At the r2SCAN+rVV10 level, EuSn2I6 (space group R-3m) shows a magnetisation μ_0M of 0.22 T.
At the r2SCAN+rVV10 level, PbN2I2 (space group C2/m) shows a V_zz(I) of 1.63 ×10²¹ V/m², a (V_xx − V_yy)/V_zz at the I site of 0.24, a magnitude of e²qQ/h at the I site of 27.1 MHz and an I NQR frequency ν_NQR (highest line) of 8.05 MHz.